| Formula | Symmetry | Theory | Result |
|---|---|---|---|
| C23H24Cl2CoN5O2P | P1, no. 1 | r2SCAN+rVV10 | density-of-states mass of conduction electrons 6.8 m₀; conduction-band effective DOS at 300 K 4.4e+20 cm^-3; separation between the lowest conduction band and the next one of the same spin 0.22 eV; energy separation to the opposite-spin conduction band minimum 0.35 eV; density-of-states mass md* for holes 11 m₀; effective density of states in the valence band at 300 K 9.2e+20 cm^-3 |
| SiPF | P3m1, no. 156 | r2SCAN+rVV10 | density-of-states mass of conduction electrons 3.3 m₀; conduction-band effective DOS at 300 K 1.5e+20 cm^-3; splitting between the lowest and second-lowest conduction bands 0.80 eV; hole effective mass 1.2 m₀; density-of-states mass md* for holes 2.3 m₀; effective density of states in the valence band at 300 K 9e+19 cm^-3 |
| NaHgAs | Fddd, no. 70 | r2SCAN+rVV10 | density-of-states mass of conduction electrons 0.36 m₀; conduction-band effective DOS at 300 K 5.3e+18 cm^-3; splitting between the lowest and second-lowest conduction bands 0.18 eV; hole effective mass 0.70 m₀; density-of-states mass md* for holes 1.1 m₀; effective density of states in the valence band at 300 K 2.9e+19 cm^-3 |
| RbKPtP2 | Cmcm | r2SCAN+rVV10 | density-of-states mass of conduction electrons 3.2 m₀; conduction-band effective DOS at 300 K 1.5e+20 cm^-3; splitting between the lowest and second-lowest conduction bands 0.00 eV; hole effective mass 0.43 m₀; density-of-states mass md* for holes 4.3 m₀; effective density of states in the valence band at 300 K 2.2e+20 cm^-3 |
| TlAgCeBr6 | P-31c | r2SCAN+rVV10 | density-of-states mass of conduction electrons 39 m₀; conduction-band effective DOS at 300 K 6.1e+21 cm^-3; splitting between the lowest and second-lowest conduction bands 0.00 eV; hole effective mass 1.7 m₀; density-of-states mass md* for holes 2.4 m₀; effective density of states in the valence band at 300 K 9.5e+19 cm^-3 |
| K4Y3InS8 | R-3m, no. 166 | r2SCAN+rVV10 | density-of-states mass of conduction electrons 0.39 m₀; conduction-band effective DOS at 300 K 6.1e+18 cm^-3; splitting between the lowest and second-lowest conduction bands 1.11 eV; hole effective mass 1.1 m₀; density-of-states mass md* for holes 1.9 m₀; effective density of states in the valence band at 300 K 6.7e+19 cm^-3 |
| La4FeSb2Se10 | Pbcm | r2SCAN+rVV10 | density-of-states mass of conduction electrons 2.7 m₀; conduction-band effective DOS at 300 K 1.1e+20 cm^-3; separation between the lowest conduction band and the next one of the same spin 0.08 eV; hole effective mass 2.5 m₀; density-of-states mass md* for holes 3.3 m₀; effective density of states in the valence band at 300 K 1.5e+20 cm^-3 |
| TlPdF4 | C2/c, no. 15 | r²SCAN | density-of-states mass of conduction electrons 3.5 m₀; conduction-band effective DOS at 300 K 1.6e+20 cm^-3; separation between the lowest conduction band and the next one of the same spin 0.00 eV; hole effective mass 4.2 m₀; density-of-states mass md* for holes 5.1 m₀; effective density of states in the valence band at 300 K 2.9e+20 cm^-3 |
| Cs2LiCaBr5 | Cmc2_1, no. 36 | r2SCAN+rVV10 | density-of-states mass of conduction electrons 1.6 m₀; conduction-band effective DOS at 300 K 5e+19 cm^-3; splitting between the lowest and second-lowest conduction bands 0.00 eV; hole effective mass 5.1 m₀; density-of-states mass md* for holes 6.2 m₀; effective density of states in the valence band at 300 K 3.8e+20 cm^-3 |
| V2O3(SO4)2 | P2_1/c, no. 14 | r²SCAN | density-of-states mass of conduction electrons 12 m₀; conduction-band effective DOS at 300 K 1.1e+21 cm^-3; splitting between the lowest and second-lowest conduction bands 0.00 eV; hole effective mass 9.2 m₀; density-of-states mass md* for holes 9.0 m₀; effective density of states in the valence band at 300 K 6.7e+20 cm^-3 |
| CsKS | Pnma, no. 62 | r2SCAN+rVV10 | density-of-states mass of conduction electrons 0.31 m₀; conduction-band effective DOS at 300 K 4.4e+18 cm^-3; splitting between the lowest and second-lowest conduction bands 0.25 eV; hole effective mass 3.9 m₀; density-of-states mass md* for holes 5.2 m₀; effective density of states in the valence band at 300 K 3e+20 cm^-3 |
| BaSrNi2O6 | P-6m2, no. 187 | r2SCAN+U | density-of-states mass of conduction electrons 5.9 m₀; conduction-band effective DOS at 300 K 3.6e+20 cm^-3; splitting between the lowest and second-lowest conduction bands 0.04 eV; hole effective mass 4.4 m₀; density-of-states mass md* for holes 6.6 m₀; effective density of states in the valence band at 300 K 4.2e+20 cm^-3 |